Simulation summary

GaMoO4 in I4_1md, No. 109 by r²SCAN+U => mean atoms-in-molecules (AIM) basin volume for Ga 6.9 Å3, mean atoms-in-molecules (AIM) basin volume for Mo 9.6 Å3, mean atoms-in-molecules (AIM) basin volume for O 11.8 Å3